* the reaction MoO2Cl2* → MoOCl2* + O* on Si-terminated Mo3Si(110) precovered with 5.9 I per nm², 1.35 nm² cell: RPBE//rev-vdW-DF2 (remark: the barrier may be far too high, as the path may not begin at the reactant's lowest pose; the saddle has no imaginary mode on a rigid slab; the layer rearranges into a higher form than its reference, and a lower one may exist) transition-state level on the energy profile, with the gas-phase reactant as zero 2.47 eV